DFT results

- polar orthorhombic (Pca21) HfO2 with Al on 6.25% of the cation sites, Ce on 3.12% of the cation sites and compensating vacancies on 1.56% of the O sites, stress-free, one quasi-random Hf29Al2CeO63 cell: r²SCAN (remark: not checked against measurements) isotropic aggregate bulk modulus, (KV + KR)/2 204 GPa, modulus of rigidity (Hill average) 100 GPa
- Sc-doped monoclinic ZrO₂ (P21/c) with 6.25% of cation sites doped, charge-compensating O vacancies on 1.56% of O sites and uncompensated O vacancies on a further 1.56%, fully relaxed Zr₃₀Sc₂O₆₂ supercell, one special quasi-random structure: r²SCAN+rVV10 (remark: not checked against measurements) isotropic aggregate bulk modulus, (KV + KR)/2 167 GPa, modulus of rigidity (Hill average) 88 GPa